AgAuI$_2$ [No. 111] was studied in r2SCAN+rVV10, where its atomic volume equals 32.8 Å³/atom.